Q: What does SCAN give for In2AuSn [#156]?
A: The electronic DOS in a window of about ±0.2 eV centered on the Fermi energy is 0.454 states/eV per atom.

Task: estimate the DFT-LDA result for TlGaPAs [#160] (in the unit cell of InGaPAs) (remark: doubtful).
Answer: electronic DOS in a window of about ±0.2 eV centered on the Fermi energy 0.038 states/eV per atom

Q: What does WC give for CoPdCu [P-3m1] (-1.5% biaxial strain in the (0001) plane)?
A: The electronic DOS in a window of about ±0.2 eV centered on the Fermi energy is 0.892 states/eV per atom, the spin polarisation near the Fermi level is -60.15 % and the maximum spin magnetic moment on a single atom is 1.715 Bohr magnetons.

Q: What does GGA-PBEsol give for Co2Si [#194] (pressurized to 6 GPa)?
A: The electronic DOS in a window of about ±0.2 eV centered on the Fermi energy is 0.854 states/eV per atom.